{"compound": "litharge (lead(II) oxide)", "system": "neutral lithium interstitial, 32-atom supercell, Pb-rich conditions", "method": "PET-OMat-S (machine-learned potential)", "remark": "doubtful: it includes the strain energy of another functional's geometry", "formation enthalpy [eV]": -0.2}
{"compound": "GeSb2Se2Te2", "space_group": "R3m, rhombohedral", "system": "neutral tellurium interstitial, 28 atoms per supercell, pure elements as reference", "method": "DFT (LDA)", "remark": "doubtful: it includes the strain energy of another functional's geometry", "formation enthalpy [eV]": 1.1}